First-principles data

* Sc3Hf2In3 (space group Immm): r2SCAN Hf-site μ$_{spin}$ magnitude (incl. SOC) 0.23 Bohr magnetons
* LaNiPuO$_{6}$ (space group P$\bar{3}$1c, trigonal): r2SCAN+U Ni-site μ$_{spin}$ magnitude (incl. SOC) 1.67 Bohr magnetons, Pu-site μ$_{spin}$ magnitude (incl. SOC) 1.15 Bohr magnetons
* BaPtSbO$_{6}$ (space group P312, trigonal): r2SCAN Pt-site μ$_{spin}$ magnitude (incl. SOC) 0.29 Bohr magnetons, total spin moment M$_{spin}$ with spin–orbit coupling (SOC) 0.91 μB per formula unit
* FeSbSe (space group Pmn21): r2SCAN Fe-site μ$_{spin}$ magnitude (incl. SOC) 1.46 Bohr magnetons
* Fr$_{2}$K$_{4}$Fe$_{2}$O$_{5}$ (space group C2/m, monoclinic): r2SCAN+U Fe-site μ$_{spin}$ magnitude (incl. SOC) 3.20 Bohr magnetons
* TlCoZrSe$_{3}$ (space group P2$_{1}$/m, monoclinic): r2SCAN+rVV10 Co-site μ$_{spin}$ magnitude (incl. SOC) 1.82 Bohr magnetons
* Na$_{3}$Ba$_{2}$EuBiSb$_{2}$ (space group Amm2, orthorhombic): r2SCAN+rVV10 Eu-site μ$_{spin}$ magnitude (incl. SOC) 6.93 Bohr magnetons, total spin moment M$_{spin}$ with spin–orbit coupling (SOC) 6.98 μB per formula unit
* NaIn2UCl6 (space group R3): r2SCAN+U U-site μ$_{spin}$ magnitude (incl. SOC) 2.60 Bohr magnetons, total spin moment M$_{spin}$ with spin–orbit coupling (SOC) 2.90 μB per formula unit